[DFT-LDA] Ba2SrRu3O9 in R-3m: calculated electronic band gap = 0.00 eV